First-principles data

(10-10) Fe2P-type Pt2Ge surface (space group P-62m, No. 189), 17.7-Å-thick slab by PBE → DOS near EF (about ±0.2 eV) 0.277 states/eV per atom
Ga3As2Sb (space group Imm2, No. 44) by PBE → cell volume per atom 25.9 Å³ per atom
Ba2TiNbO6 (space group P4/mmm, No. 123), Ti_i× center, 30-atom cell, μi = μi(pure element) by PET-MAD-S 1.6 (machine-learned potential) → energy of formation 4.69 eV
(010) TaNb2N3 surface (space group Amm2, No. 38), 8.9-Å-thick slab by PBE → work function 4.20 eV